Nb$_{2}$V$_{2}$CN$_{3}$(100) surface (Imm2), 4.3 Å thick; MACE-MPA-0 (machine-learned potential); surface energy 2.17 J/m²
Pt3Hg (Pm-3m), (111) surface, 11.5 Å film; r²SCAN; surface energy 1.13 J/m²